formula & space group & functional & remark & formation energy per atom [eV atom⁻¹] \\
\hline
tetragonal ordered Mg$_{0.25}$Cd$_{0.25}$Hg$_{0.5}$S & I-42m, no. 121 & DFT (PBEsol) & - & -0.6 \\
trigonal Cd$_{2}$BeTe$_{3}$ & P3m1, no. 156 & PET-OMat-S (machine-learned potential) & - & -0.4 \\
trigonal Ga$_{4}$NAs$_{2}$P & P3m1, no. 156 & PET-MAD-S 1.6 (machine-learned potential) & - & -0.3 \\
trigonal InCu$_{2}$ScO$_{4}$ & P-3m1, no. 164 & r2SCAN meta-GGA & - & -2.0 \\
SnPtS2Se2 & P3m1 & rVV10 & - & -0.4 \\
orthorhombic ordered Sb$_{0.5}$As$_{1.5}$Ga$_{0.5}$Al$_{0.5}$ & C222$_{1}$, no. 20 & MACE-MPA-0 (machine-learned potential) & doubtful: it relaxed to a cell whose proportions differ from the given one's by over 8% & -0.1 \\
Sr2SeTe & P4/mmm & r2SCAN meta-GGA & - & -2.2 \\
rhombohedral Pb$_{3}$HgSTe$_{3}$ & R3m, no. 160 & PET-OMAD-S+D3(BJ) (machine-learned potential) & - & -0.1 \\
GaAu2Sb & R-3m & DFT-LDA & doubtful: it includes the strain energy of another functional's geometry & -0.1 \\
B4P2AsSb & P3m1 & mBEEF & - & -0.1 \\
orthorhombic SnAg$_{2}$Te$_{3}$ & Cmc2$_{1}$, no. 36 & DFT (PBEsol) & - & -0.1 \\
monoclinic Zn$_{2}$Ba$_{3}$Sb$_{4}$ & C2/m, no. 12 & DFT (PBEsol) & - & -0.8 \\
monoclinic TiTe$_{3}$ (titanium tritelluride) & P2$_{1}$/m, no. 11 & rVV10 & - & -0.4 \\
hexagonal ordered V$_{2}$In$_{0.5}$Ga$_{0.5}$C & P-6m2, no. 187 & MACE-MPA-0 (machine-learned potential) & - & -0.5 \\
monoclinic ordered In$_{0.5}$Ga$_{0.5}$P & Cm, no. 8 & MACE-MPA-0 (machine-learned potential) & - & -0.3 \\
GeSiC3 & R-3m & optB88-vdW & doubtful: it includes the strain energy of another functional's geometry & 0.5 \\